Simulation summary

[r2SCAN on HSE06 geometries] zircon (ZrSiO₄), vacant Si site (VSi), charge -3, spin 1/2, about Cs symmetry, nucleus: Si with 4 O at 1.62 to 1.63 Å, 3.74 Å from the atom with the most spin (remark: this charge is never the stable one): spin density integrated over the atom's Voronoi cell = 0.010 electrons
[HSE] cubic GaAs, Ga on the As site (GaAs), charge +1, spin 3/2, about Td symmetry, nucleus: Ga with 3 As at 2.44 Å and 1 Ga at 2.56 Å, 2.56 Å from the atom with the most spin, mean of 4 alike (remark: the ground state is unsure): spin density integrated over the atom's Voronoi cell = 0.208 electrons, PAW-sphere s spin population of the atom = 0.014 electrons, p contribution to the site's PAW-sphere spin magnetisation = 0.146 electrons, atomic d spin population ρd (PAW sphere) = 0.021 electrons
[PBEsol on HSE06 geometries] β-Si₃N₄, Ti–vacancy defect pair (TiSi–VN), charge -2, spin 1/2, on the N site with 3 Si at a mean 1.74 Å, about Cs symmetry, nucleus: Si with 4 N at 1.68 to 1.75 Å, 3.29 Å from the atom with the most spin: spin density integrated over the atom's Voronoi cell = 0.006 electrons
[DD-PBE0 on HSE06 geometries] tetragonal rutile SnO₂, Si-for-Sn substitution (SiSn), charge +1, spin 1/2, about C2v symmetry, nucleus: Si with 5 O at 1.74 to 1.82 Å, part of the defect, 2.13 Å from the atom with the most spin: spin density integrated over the atom's Voronoi cell = -0.009 electrons